HSE06 run on monoclinic HfO2 in P21/c, C-Nb pair (C_O–Nb_Hf), charge -2, spin 1/2, on the O site with 4 Hf at a mean 2.20 Å, about C1 symmetry, nucleus: Nb with 1 C at 1.99 Å and 6 O at 2.10 to 2.36 Å, part of the defect and with the most spin finished: Voronoi atomic spin population ρ = 0.752 electrons, atomic s spin population ρs (PAW sphere) = 0.004 electrons, site-projected net spin of p character (PAW sphere) = 0.006 electrons, atomic d spin population ρd (PAW sphere) = 0.731 electrons
r2SCAN run on A-type La2O3, Al dopant on a La site, charge -1, Cs but nearly C3v symmetry, atom: the defect's Al, with 4 O as neighbours finished: Einstein wavenumber ν̃_E in the stiffest direction with the remaining atoms held fixed = 516 cm^-1, single-atom vibrational frequency along the axis of intermediate stiffness with all other atoms frozen = 512 cm^-1, single-atom vibrational frequency in the softest direction with all other atoms frozen = 449 cm^-1
HSE06//r2SCAN+rVV10 run on HBr/α-MoO3(010) adsorption system (3.1 molecules nm⁻², initially clean surface), 1.29 nm² cell (remark: a rebuilt layer, which a real surface needn't reach; the slab may be too thin) finished: change in the vacuum level from the unmodified surface, with potentials aligned deep in the slab = -0.35 eV
HSE06-D3(BJ)//r2SCAN+rVV10 run on β-Si3N4(0001) with 6.0 NH2 and 6.0 NH per nm², reaction N-H* + Ni(iPr-amd)2 → N-Ni(iPr-amd)* + HiPr-amd (first ligand exchange; iPr-amd = N,N'-diisopropylacetamidinato), 1.50 nm² cell (remark: r2SCAN+rVV10 missed its lab check on barriers; a higher saddle may lie on the way; a spin crossing wasn't calculated) finished: activation energy with respect to the adsorbed reactant = 0.55 eV, relative energy of the transition state (zero = separated reactants) = -0.41 eV, activation energy of the reverse reaction starting from the adsorbed products = 0.13 eV
HSE06 run on interstitial O near the interface of SiO2 on Si0.75Ge0.25(001) strained to Si, 0.1 Å into the Si0.75Ge0.25 from interface 1, bonded to 2 Si at charge 0, bonded to 2 Si at charge -2 (remark: one site in one model; its rebonding leaves an atom further out short of a bond) finished: total spin magnetic moment (q = -2) = 0.00 μB, shortest bond distance from the O atom, to a neighbouring Si, charge state -2 = 1.611 Å, IAO partial charge on O (charge state -2) = -0.93 e
r2SCAN-D4/SMD//B3LYP-D4 with 12 explicit outer waters run on complexation equilibrium [Sc(C2H5NO2)(OH)(H2O)4]²⁺ + C2H4NO2⁻ ⇌ [Sc(C2H4NO2)2(H2O)3]⁺ + 2 H2O in water, ligand, in any protonation state: glycinate (remark: the same calculation in ωB97M-V/SMD missed its lab check; the method's mean absolute error on like measurements is 2.9 log units) finished: log10 of the complex formation constant at 25 °C = 4.3
HSE06 run on alpha-Al2O3 in R-3c, Ga-Zn pair (Ga_Al–Zn_Al), charge +1, spin 1, about C1 symmetry, nucleus: O with 3 Al at 1.88 to 1.98 Å and 1 Zn at 2.04 Å, 2.63 Å from the atom with the most spin (remark: HSE06, which gave the structure, may spread the hole too far) finished: ¹⁷O isotropic hyperfine coupling constant = -13.6 MHz, anisotropic ¹⁷O hyperfine coupling constant b (A∥ = a + 2b) = -18.6 MHz, oxygen-17 quadrupole coupling constant (QCC) = -4.28 MHz, quadrupole asymmetry parameter = 0.75, Voronoi atomic spin population ρ = 0.220 electrons, atomic s spin population ρs (PAW sphere) = 0.005 electrons
HSE06 on r2SCAN geometries run on amorphous InZnO_x (In/Zn = 1/3), O atom (bonded to 1 In and 3 Zn; 3.20 Å from the defect) at an O vacancy holding two H (charge 0; as two H on metals; the missing O was bonded to 1 In and 3 Zn; nearest metals In at 2.0 Å, Zn at 2.1 Å, Zn at 2.1 Å, Zn at 2.3 Å and In at 3.3 Å) (remark: such values missed their lab check; a learned potential made the glass; the sign means little, as η is near 1) finished: C_Q(¹⁷O) = -2.66 MHz